Computed values

zinc-blende ZnS (F-43m), boron on the zinc site; r2SCAN (remark: this charge state isn't settled); shortest B–S bond length, q = 0: 1.99 angstrom; distance of the B atom from the lattice site, charge 0: 0.10 angstrom; shortest B–S bond length, q = -1: 1.90 angstrom; distance of the B atom from the lattice site, charge -1: 1.16 angstrom
Zn4SeS3 (P-43m), B on S's site, an ordered alloy; HSE06 (remark: this charge state isn't settled); shortest B–S bond length, q = +5: 1.82 angstrom; distance of the B atom from the lattice site, charge +5: 2.84 angstrom; shortest B–S bond length, q = +3: 1.84 angstrom; distance of the B atom from the lattice site, charge +3: 2.37 angstrom; shortest B–Zn bond length, q = 0: 2.16 angstrom; distance of the B atom from the lattice site, charge 0: 0.09 angstrom